According to GGA-PBEsol, ordered CaAl<sub>0.5</sub>Ga<sub>1.5</sub>Te<sub>4</sub> (Pm, #6) has a cell volume per atom of 30.2 Å^3/atom. At the RPA@r2SCAN level, Cr2 Ir1 (Fd-3m, #227) (remark: doubtful: it includes the strain energy of another functional's geometry) shows a formation energy of -0.07 eV per atom. At the GGA-PBEsol level, Al3 Ca3 Sn2 Zn1 (P-62m, #189) (remark: without LO-TO splitting) shows a highest-frequency Γ mode without LO–TO splitting of 270 cm-1. According to GGA-PBEsol, Be2Sn2PAs3 (C2) (+3% biaxial strain in the (001) plane, other dimensions held) has a minimum optical phonon frequency ω<sub>min</sub> at the Γ point (imaginary modes negative) of 83.37 cm-1. According to GGA-PBEsol, Ta2WVC4 (Pmm2) (remark: without LO-TO splitting) has a highest-frequency Γ mode without LO–TO splitting of 732 cm-1. According to HSE, Hf1 In1 Ru2 (P4/mmm, #123) has a density of states within about 0.2 eV of the Fermi energy of 0.389 states/eV per atom and a Fermi velocity averaged over the Fermi surface of 5.820 10⁵ m/s. According to LDA, Cu1 Ga1 Ir1 Ti1 (F-43m, #216) has a cell volume per atom of 13.5 Å^3/atom. At the LDA level, Hf1 Pd1 Zn4 (P4/mmm, #123) shows a density of states within about 0.2 eV of the Fermi energy of 0.459 states/eV per atom. According to GGA-PBEsol, Lu3ScS3O4 (Amm2) has a formation energy of -2.88 eV per atom. At the MACE-MPA-0 (machine-learned potential) level, Ag4 Rh1 (I4/m, #87) shows a bulk modulus B of 102 GPa. According to GGA-PBEsol, MgSc2Ti (P4/mmm) has a cell volume per atom of 21.3 Å^3/atom. At the r2SCAN+D3(BJ)-ATM level, Al4CO4 (Cmc21) shows a calculated E<sub>gap</sub> of 4.36 eV.